First-principles data

formula & symmetry & theory & result \\
\hline
BaZn3Al2 & Cmcm & r2SCAN & Bader volume averaged over Ba sites 27.2 Å³; Bader volume averaged over Zn sites 22.0 Å³; Bader volume averaged over Al sites 14.9 Å³ \\
Zn$_{11}$CuSr & C2/m, No. 12 & r2SCAN & Bader volume averaged over Sr sites 17.7 Å³; Bader volume averaged over Cu sites 14.3 Å³; Bader volume averaged over Zn sites 15.5 Å³ \\
BiCmO3 & C2/m & r2SCAN & Bader volume averaged over Bi sites 19.7 Å³; mean Bader volume per curium atom 17.1 Å³; Bader volume averaged over O sites 13.9 Å³ \\
AlGaTa$_4$ & P4/mcc, No. 124 & r2SCAN & Bader volume averaged over Ta sites 17.8 Å³; Bader volume averaged over Ga sites 16.3 Å³; Bader volume averaged over Al sites 13.2 Å³ \\
AgMgCa$_2$ & P4/mmm, No. 123 & r2SCAN & Bader volume averaged over Ca sites 16.7 Å³; Bader volume averaged over Mg sites 40.0 Å³; Bader volume averaged over Ag sites 38.9 Å³ \\
PdBiCl$_6$ & C2/m, No. 12 & r2SCAN+rVV10 & Bader volume averaged over Bi sites 21.4 Å³; Bader volume averaged over Pd sites 13.9 Å³; Bader volume averaged over Cl sites 30.4 Å³ \\
Cu$_2$IrMg$_3$Y$_3$ & P$\bar{6}$2m, No. 189 & r2SCAN & Bader volume averaged over Y sites 17.9 Å³; Bader volume averaged over Mg sites 7.8 Å³; Bader volume averaged over Ir sites 45.9 Å³; Bader volume averaged over Cu sites 34.3 Å³ \\
Pt$_7$Pd$_2$Sr$_3$ & R$\bar{3}$m, No. 166 & r2SCAN & Bader volume averaged over Sr sites 16.7 Å³; Bader volume averaged over Pd sites 17.5 Å³; Bader volume averaged over Pt sites 20.8 Å³ \\
SnRhRuMn & F$\bar{4}$3m, No. 216 & r2SCAN & Bader volume averaged over Mn sites 10.6 Å³; Bader volume averaged over Ru sites 17.5 Å³; Bader volume averaged over Rh sites 17.4 Å³; Bader volume averaged over Sn sites 15.1 Å³ \\
SnAlGaTa$_5$ & Fmmm, No. 69 & r2SCAN & Bader volume averaged over Ta sites 17.5 Å³; Bader volume averaged over Ga sites 17.0 Å³; Bader volume averaged over Al sites 13.5 Å³; Bader volume averaged over Sn sites 21.5 Å³ \\
AlNiSi & Pnma, No. 62 & r2SCAN & Bader volume averaged over Ni sites 19.3 Å³; Bader volume averaged over Al sites 6.2 Å³; Bader volume averaged over Si sites 15.8 Å³ \\
TcY$_2$Ba$_3$O$_9$ & P$\bar{3}$m1, No. 164 & r2SCAN & Bader volume averaged over Ba sites 23.6 Å³; Bader volume averaged over Y sites 11.8 Å³; Bader volume averaged over Tc sites 8.8 Å³; Bader volume averaged over O sites 14.2 Å³ \\
In$_2$RuY$_8$ & C2/m, No. 12 & r2SCAN & Bader volume averaged over Y sites 21.7 Å³; Bader volume averaged over Ru sites 44.2 Å³; Bader volume averaged over In sites 45.9 Å³ \\
Fr2NbNiS4 & Fddd & r2SCAN+rVV10 & Bader volume averaged over Fr sites 42.6 Å³; Bader volume averaged over Ni sites 13.3 Å³; Bader volume averaged over Nb sites 14.2 Å³; Bader volume averaged over S sites 33.6 Å³ \\
C$_9$H$_{24}$CoNP$_2$S & P$\bar{1}$, No. 2 & r2SCAN+rVV10 & Bader volume averaged over N sites 15.7 Å³; Bader volume averaged over H sites 6.7 Å³; Bader volume averaged over Co sites 9.1 Å³; Bader volume averaged over C sites 11.5 Å³; Bader volume averaged over P sites 9.4 Å³; Bader volume averaged over S sites 26.9 Å³ \\
Au$_4$ZrSc & P4/mmm, No. 123 & r2SCAN & Bader volume averaged over Sc sites 10.3 Å³; Bader volume averaged over Zr sites 13.1 Å³; Bader volume averaged over Au sites 21.9 Å³ \\
W$_3$NbTa$_6$ & P2$_1$/m, No. 11 & r2SCAN & Bader volume averaged over Ta sites 16.3 Å³; Bader volume averaged over Nb sites 16.8 Å³; Bader volume averaged over W sites 19.5 Å³ \\
C$_{12}$H$_{12}$ClFN$_2$O$_3$ & P$\bar{1}$, No. 2 & r2SCAN+rVV10 & Bader volume averaged over C sites 8.9 Å³; Bader volume averaged over H sites 6.2 Å³; Bader volume averaged over O sites 15.7 Å³; Bader volume averaged over N sites 11.5 Å³; Bader volume averaged over Cl sites 30.7 Å³; Bader volume averaged over F sites 17.0 Å³ \\
InBa$_3$Se$_4$Br & I4/mcm, No. 140 & r2SCAN+rVV10 & Bader volume averaged over Ba sites 27.1 Å³; Bader volume averaged over In sites 19.2 Å³; Bader volume averaged over Se sites 36.7 Å³; Bader volume averaged over Br sites 33.9 Å³ \\
Cu$_5$CaSi$_2$ & Immm, No. 71 & r2SCAN & Bader volume averaged over Ca sites 13.2 Å³; Bader volume averaged over Cu sites 14.4 Å³; Bader volume averaged over Si sites 16.2 Å³ \\
MoAgCsCl$_6$ & P312, No. 149 & r2SCAN+U+rVV10 & Bader volume averaged over Cs sites 38.6 Å³; Bader volume averaged over Ag sites 19.4 Å³; Bader volume averaged over Mo sites 12.5 Å³; Bader volume averaged over Cl sites 31.3 Å³ \\
Hg$_3$GeO$_2$F$_6$ & P$\bar{3}$m1, No. 164 & r2SCAN+rVV10 & Bader volume averaged over Hg sites 21.8 Å³; Bader volume averaged over Ge sites 5.5 Å³; Bader volume averaged over O sites 15.1 Å³; Bader volume averaged over F sites 14.6 Å³ \\
ZnRh$_6$Mn$_5$ & Immm, No. 71 & r2SCAN & Bader volume averaged over Mn sites 10.3 Å³; Bader volume averaged over Rh sites 17.2 Å³; Bader volume averaged over Zn sites 11.0 Å³ \\
KCoC4O4 & C2/c & r2SCAN & Bader volume averaged over K sites 21.5 Å³; Bader volume averaged over Co sites 13.4 Å³; Bader volume averaged over C sites 12.9 Å³; Bader volume averaged over O sites 19.7 Å³ \\